DFT results

formula  space group  case  method  remark  result  expt.
Au1 Cs1 Te2 Zn1  Cmme, No. 67  -  WC  -  formation energy -0.50 eV per atom  -
Au6 Bi2 Ge1  P$\bar{3}$m1, No. 164  (0001) face, 11.6 Å thick layer  DFT-PBEsol  -  density of states within about 0.2 eV of the Fermi level 0.390 states/eV per atom  -
AgAsO3  C2/m  -  MACE-MPA-0 (machine-learned potential)  -  bulk modulus 103 GPa  -
hexagonal Na3P  P63/mmc  -  DFT (r2SCAN)  -  lattice constant a 4.917 Å; lattice constant c 8.761 Å  a = 4.99, c = 8.815 Å (Na3As type)
C1 In1 Zr2  R$\bar{3}$m, No. 166  -  DFT (r2SCAN)  -  lattice constant a 3.362 Å; lattice constant c 22.52 Å  -
Sc2Zn  I4/mmm  -  DFT-PBEsol  -  elastic constant C13 55.86 GPa; elastic constant C33 96.32 GPa; elastic constant C44 62.10 GPa; Poisson's ratio (Hill average) 0.251; longitudinal speed of sound in a polycrystal 5.415 km/s; transverse speed of sound in a polycrystal 3.125 km/s  -
K2 Mg1 Se4 Zr1  P2/m, No. 10  -  hybrid DFT (HSE06)  -  theoretical band gap 1.65 eV  -
Cu1 Ge2 La2 Pd1  P$\bar{6}$m2, No. 187  -  PET-OMat-S (machine-learned potential)  -  lowest optical phonon at the zone centre (negative if imaginary) -34.54 cm⁻¹  -
Al6 Co1 Ga2  Immm, No. 71  (001) face, 18.7 Å thick layer  DFT-PBEsol  -  work function 4.47 eV  -
Al6 Co1 Ni2 Pt3  C2/m, No. 12  substitutional germanium impurity at the aluminum site (Ge$_{Al}$) (next to 2 Co, 2 Ni and 4 Pt), on 1 of 12 sublattice sites  PBEsol+DMFT  not the ground state  largest lasting moment of a d shell in the paramagnet 0.668 μB; largest instantaneous moment of a d shell 1.450 μB  -
Hg1 S1 Se3 Zn3  Cm, No. 8  (010) face, 10.0 Å thick layer  DFT (r2SCAN)  -  electron affinity 4.15 eV  -
HfGeO4  I41/a  Te substituting for Hf, 1 in 4  hybrid DFT (HSE06)  -  theoretical widest gap near the Fermi level 4.763 eV; theoretical gap between filled and empty levels 4.763 eV  -